First-principles data

PBEsol run on 3C-SiC in F-43m, interstitial W, in the lowest form on its migration path (remark: not checked against measurements) finished: defect relaxation volume in charge state +1 at EF = E_VBM = 21.0 Å³, relaxation volume of the defect with charge +1, electron chemical potential at the CBM = 20.4 Å³
r²SCAN run on Pd2Si in P-62m, one F atom captured by the Si monovacancy, the lowest of the inequivalent Si sites, F next to 1 Si, host Si displaced off the lattice sites (remark: rough, from a coarse k-mesh) finished: V_rel = 6.2 Å³
RPBE run on Co in P6_3/mmc, N interstitial, ferromagnetic state, most favorable site, N–Co coordination number 6 (remark: rough, from a coarse k-mesh) finished: V_rel = 6.8 Å³
r²SCAN run on zinc-blende SiGe, Zr interstitial, atomically ordered alloy, minimum-energy site along the migration pathway (remark: not checked against measurements) finished: defect relaxation volume in charge state +1 at EF = E_VBM = 19.3 Å³, relaxation volume of the defect with charge +1, electron chemical potential at the CBM = 16.5 Å³
PBEsol run on C54 TiSi2, Be substitutional on Ti (remark: not checked against measurements) finished: V_rel = -2.7 Å³, rate of change of formation energy with (001) in-plane biaxial tensile strain = 62 meV/%, strain derivative of the defect formation energy under uniaxial tension along [100] = 54 meV/%
HSE06 run on monoclinic HfO2 in P21/c, W on Hf's site next to a vacancy of Hf, in its lowest form at each charge (remark: not checked against measurements) finished: defect relaxation volume in charge state -2 at EF = E_VBM = 0.3 Å³, relaxation volume of the defect with charge -2, electron chemical potential at the CBM = 0.2 Å³, biaxial strain coefficient of the formation energy ((001) plane, tensile strain positive) in charge state -2, Fermi energy at the valence-band maximum = -96 meV/%, dE_f/dε (uniaxial stress ∥ [100], tensile ε > 0, q = -2, EF = E_VBM) = -102 meV/%
r²SCAN run on CoSi2 in Fm-3m, off-center F on Co's site finished: point-defect relaxation volume from a 192-site supercell calculation = 7.4 Å³, nearest defect atom–Si distance = 1.84 Å, Δr(F), displacement of the defect atom from the site centre = 1.00 Å, Bader charge of the F defect atom = -1.00 e
DD-r2SCAN run on HfZrO4 in Pc, N on O's site next to Si on Hf's site, an ordered alloy, in its lowest form at each charge (remark: not checked against measurements) finished: defect relaxation volume in charge state +2 at EF = E_VBM = 2.2 Å³, relaxation volume of the defect with charge +2, electron chemical potential at the CBM = 6.5 Å³